DFT results

formula	symmetry	case	method	remark	result
KMnSe2	No. 160	-	DFT-PBE	not the ground state	electronic density of states near the Fermi level (within about 0.2 eV) 0.526 states/eV per atom; ⟨vF⟩ 2.008 10⁵ m/s; degree of spin polarisation around EF 100 %; maximum site-projected spin moment 4.095 μ_B
Sr2WMoO6	Fm-3m	-	LDA+U	-	electronic density of states near the Fermi level (within about 0.2 eV) 0.166 states/eV per atom; maximum site-projected spin moment 2.236 μ_B
SiGa	I-4m2	-	PW91	-	electronic density of states near the Fermi level (within about 0.2 eV) 0.404 states/eV per atom; ⟨vF⟩ 12.04 10⁵ m/s
SnSi2CGe2	No. 156	-	DFT-PBE	-	electronic density of states near the Fermi level (within about 0.2 eV) 0.270 states/eV per atom
Li3Au	No. 225	-	DFT-PBEsol	-	electronic density of states near the Fermi level (within about 0.2 eV) 0.334 states/eV per atom; ⟨vF⟩ 7.187 10⁵ m/s
Ta3Ti3C4	No. 156	-	DFT (LDA)	-	electronic density of states near the Fermi level (within about 0.2 eV) 0.691 states/eV per atom; maximum site-projected spin moment 0.000 μ_B
CaZnZr2O6	No. 123	-	DFT-PBEsol	doubtful	electronic density of states near the Fermi level (within about 0.2 eV) 0.075 states/eV per atom
Hg2PF	No. 160	at 3 GPa	optB88-vdW	-	electronic density of states near the Fermi level (within about 0.2 eV) 0.173 states/eV per atom
HgCdSeTe	No. 38	-	PBE+D3	-	electronic density of states near the Fermi level (within about 0.2 eV) 0.232 states/eV per atom; ⟨vF⟩ 7.334 10⁵ m/s
TiCo	P-6m2	-	DFT-PBE	-	electronic density of states near the Fermi level (within about 0.2 eV) 1.394 states/eV per atom; ⟨vF⟩ 2.176 10⁵ m/s
Sn2Ge5Si	R3m	-	rVV10	doubtful	electronic density of states near the Fermi level (within about 0.2 eV) 0.059 states/eV per atom
FePtNi6	P4/mmm	-	DFT (r2SCAN)	-	electronic density of states near the Fermi level (within about 0.2 eV) 0.991 states/eV per atom; degree of spin polarisation around EF -67.72 %; maximum site-projected spin moment 3.091 μ_B
Ni2GeSi	No. 26	(001) plane strained biaxially by +1.2%	DFT-PBEsol	-	electronic density of states near the Fermi level (within about 0.2 eV) 0.293 states/eV per atom; strain energy Es 2.557 meV/atom; mean in-plane stress σ∥ (positive = tensile) 3.006 GPa
VMoS4	-	sheet, on the lattice of NbMoS4	DFT-PBEsol	-	electronic density of states near the Fermi level (within about 0.2 eV) 0.484 states/eV per atom
HfTa3Si4	No. 47	-	DFT (r2SCAN)	-	electronic density of states near the Fermi level (within about 0.2 eV) 0.365 states/eV per atom
NaLiPd6	C2/m	+2% biaxial strain in the (001) plane, other dimensions held	DFT-PBEsol	-	electronic density of states near the Fermi level (within about 0.2 eV) 1.195 states/eV per atom; strain energy Es 9.581 meV/atom; mean in-plane stress σ∥ (positive = tensile) 5.110 GPa
CuGaO2	P3m1	-	DFT-PBE	-	electronic density of states near the Fermi level (within about 0.2 eV) 0.426 states/eV per atom; ⟨vF⟩ 1.289 10⁵ m/s; maximum site-projected spin moment 0.000 μ_B
Co3PdGeSi3	No. 146	-1.2% strain applied along the [0001] axis	DFT-PBE	-	electronic density of states near the Fermi level (within about 0.2 eV) 0.437 states/eV per atom; strain energy Es 1.185 meV/atom; uniaxial stress σ (positive in tension) -2.574 GPa
In2NSe	R-3m	-	PW91	-	electronic density of states near the Fermi level (within about 0.2 eV) 0.256 states/eV per atom; ⟨vF⟩ 9.218 10⁵ m/s
Ti6IrAu	No. 200	-	DFT-PBE	-	electronic density of states near the Fermi level (within about 0.2 eV) 1.208 states/eV per atom
Ir2Cu	I4/mcm	-2% biaxial strain in the (001) plane	DFT-PBEsol	-	electronic density of states near the Fermi level (within about 0.2 eV) 1.565 states/eV per atom; strain energy Es 11.24 meV/atom; mean in-plane stress σ∥ (positive = tensile) -6.282 GPa
ZrTi2N3	No. 164	+0.75% strain applied along the [0001] axis	rev-vdW-DF2	-	electronic density of states near the Fermi level (within about 0.2 eV) 0.372 states/eV per atom; strain energy Es 0.627 meV/atom; uniaxial stress σ (positive in tension) 2.547 GPa
Ni2CuZn3	P4/mmm	-1% biaxial strain in the (110) plane	AM05	-	electronic density of states near the Fermi level (within about 0.2 eV) 0.354 states/eV per atom
Co3RhAl4	No. 229	(110) plane strained biaxially by -2.25%	LAK	-	electronic density of states near the Fermi level (within about 0.2 eV) 0.330 states/eV per atom
TaNbC2	No. 187	-	DFT-PBEsol	-	electronic density of states near the Fermi level (within about 0.2 eV) 0.452 states/eV per atom
PdPt3	P4/mmm	on the lattice of PdNi3	DFT-PBE	-	electronic density of states near the Fermi level (within about 0.2 eV) 1.112 states/eV per atom; ⟨vF⟩ 4.965 10⁵ m/s
Cu2ZnSnO4	P-3m1	-0.5% biaxial strain in the (0001) plane	DFT (LDA)	-	electronic density of states near the Fermi level (within about 0.2 eV) 0.561 states/eV per atom
manganese nickel nitride	No. 221	-	DFT (r2SCAN)	-	electronic density of states near the Fermi level (within about 0.2 eV) 0.482 states/eV per atom; degree of spin polarisation around EF 2.62 %
Pb5Si2C3	No. 8	-	DFT (LDA)	doubtful	electronic density of states near the Fermi level (within about 0.2 eV) 0.355 states/eV per atom
Ta4BC	I422	-	DFT-PBEsol	-	electronic density of states near the Fermi level (within about 0.2 eV) 0.489 states/eV per atom
Sn2SbTaO6	No. 123	at 8 GPa	DFT (r2SCAN)	-	electronic density of states near the Fermi level (within about 0.2 eV) 0.220 states/eV per atom
copper(I) telluride	No. 141	-	revPBE+D3	doubtful	electronic density of states near the Fermi level (within about 0.2 eV) 0.022 states/eV per atom